At the PET-OMat-S (machine-learned potential) level, Y2ErZn6Al6 (Fmmm) shows a formation energy of -0.40 eV per atom. According to PBEsol, Co3MnNi2Pd2 (P-4m2, No. 115) has a density of 9.824 g/cm³, a mean distance to the nearest neighbour of 2.519 Å, a lattice constant a of 3.634 Å, a lattice constant c of 7.194 Å and a mean distance from the Pd site to its 12 nearest neighbours of 2.561 Å.